Calculated properties

| compound | system | functional | remark | energy relative to the polar Pca21 film [meV per formula unit] |
|---|---|---|---|---|
| Hf₀.₅Zr₀.₅O₂ + 12.5 at.% La (cation basis), orthorhombic Pbca, antipolar, with 3.12% of O sites empty to balance the dopant charge | clamped to the polar phase's (111) plane at 0% biaxial strain, in its own lowest orientation, one quasi-random Hf14Zr14La4O62 cell | HSE06 on r2SCAN+rVV10 geometries | not checked against measurements | 4.3 |
| Hf₀.₅Zr₀.₅O₂, o-phase, Pbca, antipolar | clamped to the polar phase's (101) plane at -3% biaxial strain, in its own lowest orientation, one quasi-random Hf16Zr16O64 cell | r2SCAN meta-GGA | not checked against measurements | -28.1 |
| Ti-substituted ZrO₂ with the tetragonal P42/nmc structure and an Ti cation fraction of 12.5% | clamped to the polar phase's (001) plane at 0% biaxial strain, in its own lowest orientation, one quasi-random Zr28Ti4O64 cell | DFT-LDA | the same calculation in r2SCAN+rVV10 missed its lab check | 10.3 |
| Sn-substituted HfO₂ with the tetragonal P42/nmc structure and an Sn cation fraction of 6.25% | clamped to the polar phase's (111) plane at +2% biaxial strain, in its own lowest orientation, one quasi-random Hf30Sn2O64 cell | r2SCAN meta-GGA | the same calculation in r2SCAN+rVV10 missed its lab check; the tetragonal cell is distorted, and is tetragonal only on average | 42.4 |
| Ce:ZrO₂ in the antipolar Pbca phase, 12.5 cation% Ce | clamped to the polar phase's (111) plane at -2% biaxial strain, in its own lowest orientation, one quasi-random Zr28Ce4O64 cell | HSE06 on r2SCAN+rVV10 geometries | not checked against measurements | -3.4 |
| Be-doped, O-deficient tetragonal Hf₀.₅Zr₀.₅O₂ (P42/nmc) with Be on 3.12% of cation sites and compensating vacancies on 1.56% of O sites | clamped to the polar phase's (111) plane at 0% biaxial strain, in its own lowest orientation, one quasi-random Zr16Hf15BeO63 cell | DFT (PBEsol) | the same calculation in r2SCAN+rVV10 missed its lab check | 17.4 |
| monoclinic ZrO₂, space group P21/c, with Sn substituted on 6.25% of the cation sublattice | clamped to the polar phase's (111) plane at 0% biaxial strain, in its own lowest orientation, one quasi-random Zr30Sn2O64 cell | DFT (PBEsol) | not checked against measurements; the monoclinic phase is strongly distorted | 23.8 |
| antipolar orthorhombic (Pbca) ZrO2 with La on 6.25% of the cation sites and compensating vacancies on 1.56% of the O sites | clamped to the polar phase's (111) plane at +1% biaxial strain, in its own lowest orientation, one quasi-random Zr30La2O63 cell | DFT-LDA | not checked against measurements | -7.1 |
| gallium-doped ZrO₂, monoclinic P21/c polymorph, 6.25% cation-site substitution, 1.56% of O sites vacant as compensation | clamped to the polar phase's (001) plane at -2% biaxial strain, in its own lowest orientation, one quasi-random Zr30Ga2O63 cell | r2SCAN+rVV10 | not checked against measurements | -21.2 |
| Sc-doped, O-deficient tetragonal Hf₀.₅Zr₀.₅O₂ (P42/nmc) with Sc on 12.5% of cation sites and compensating vacancies on 3.12% of O sites | clamped to the polar phase's (001) plane at -2% biaxial strain, in its own lowest orientation, one quasi-random Hf14Zr14Sc4O62 cell | r2SCAN+rVV10 | this method missed its lab check; the polar phase is strongly distorted | -7.7 |
| strontium-doped Hf₀.₅Zr₀.₅O₂, monoclinic P21/c polymorph, 6.25% cation-site substitution, 3.12% of O sites vacant as compensation | clamped to the polar phase's (001) plane at -2% biaxial strain, in its own lowest orientation, one quasi-random Hf15Zr15Sr2O62 cell | r2SCAN+rVV10 | not checked against measurements | -6.3 |
| polar orthorhombic (Pca21) ZrO₂ with N on 3.12% of the anion sites and compensating vacancies on 1.56% of the O sites | clamped to the polar phase's (111) plane at -2% biaxial strain, in its own lowest orientation, Zr32O61N2 cell | r2SCAN meta-GGA | not checked against measurements | 0.0 |
| Al/Nb-codoped HfO₂ in the antipolar Pbca phase, 6.25 cation% Al and 6.25 cation% Nb | clamped to the polar phase's (001) plane at -2% biaxial strain, in its own lowest orientation, one quasi-random Hf28Al2Nb2O64 cell | r2SCAN meta-GGA | not checked against measurements | -6.6 |
| ZrO₂ + 6.25 at.% Nd (cation basis), orthorhombic Pbca, antipolar, with 1.56% of O sites empty to balance the dopant charge | clamped to the polar phase's (001) plane at +2% biaxial strain, in its own lowest orientation, one quasi-random Zr30Nd2O63 cell | r2SCAN+rVV10 | not checked against measurements | -15.4 |
| Hf₀.₅Zr₀.₅O₂ + 6.25 at.% Mg (cation basis), orthorhombic Pbca, antipolar, with 3.12% of O sites empty to balance the dopant charge | clamped to the polar phase's (001) plane at 0% biaxial strain, in its own lowest orientation, one quasi-random Hf15Zr15Mg2O62 cell | DFT (PBEsol) | not checked against measurements | -9.6 |
| Hf₀.₅Zr₀.₅O₂ + 3.12 at.% Ba (cation basis), orthorhombic Pbca, antipolar, with 1.56% of O sites empty to balance the dopant charge | clamped to the polar phase's (001) plane at -3% biaxial strain, in its own lowest orientation, one quasi-random Zr16Hf15BaO63 cell | HSE06 on r2SCAN+rVV10 geometries | not checked against measurements | -85.9 |
| non-polar Pbcn phase of HfO₂ with 6.25% of the cations replaced by La and 6.25% by Ta | clamped to the polar phase's (001) plane at -2% biaxial strain, in its own lowest orientation, one quasi-random Hf28La2Ta2O64 cell | DFT (PBEsol) | not checked against measurements | 13.2 |
| polar orthorhombic (Pca21) Hf0.5Zr0.5O2 with Sn on 6.25% of the cation sites | clamped to the polar phase's (001) plane at 0% biaxial strain, in its own lowest orientation, one quasi-random Hf15Zr15Sn2O64 cell | DFT (PBEsol) | not checked against measurements | 0.0 |
| gadolinium-doped HfO₂, monoclinic P21/c polymorph, 12.5% cation-site substitution, 3.12% of O sites vacant as compensation | clamped to the polar phase's (001) plane at +2% biaxial strain, in its own lowest orientation, one quasi-random Hf28Gd4O62 cell | r2SCAN+rVV10 | not checked against measurements | -46.0 |
| ZrO₂ in the polar orthorhombic Pca2_1 phase | clamped to the polar phase's (011) plane at -1% biaxial strain, in its own lowest orientation | r2SCAN meta-GGA | not checked against measurements | 0.0 |
| ZrO₂ + 6.25 at.% Lu (cation basis), orthorhombic Pbca, antipolar, with 1.56% of O sites empty to balance the dopant charge | clamped to the polar phase's (111) plane at -2% biaxial strain, in its own lowest orientation, one quasi-random Zr30Lu2O63 cell | DFT-LDA | not checked against measurements | -11.0 |
| polar Pca2₁ phase of ZrO₂ with 6.25 cat.% La and 6.25 cat.% Ta | clamped to the polar phase's (001) plane at 0% biaxial strain, in its own lowest orientation, one quasi-random Zr28La2Ta2O64 cell | HSE06 on r2SCAN+rVV10 geometries | not checked against measurements | 0.0 |
| tetragonal P42/nmc phase of Hf₀.₅Zr₀.₅O₂ with 3.12% of the O sublattice left vacant without charge compensation | clamped to the polar phase's (001) plane at -2% biaxial strain, in its own lowest orientation, one quasi-random Hf16Zr16O62 cell | HSE06 on r2SCAN+rVV10 geometries | the same calculation in r2SCAN+rVV10 missed its lab check | 31.2 |
| non-polar orthorhombic (Pbcn) HfO2 with Ti on 6.25% of the cation sites | clamped to the polar phase's (001) plane at +1% biaxial strain, in its own lowest orientation, one quasi-random Hf30Ti2O64 cell | r2SCAN+rVV10 | not checked against measurements | 88.6 |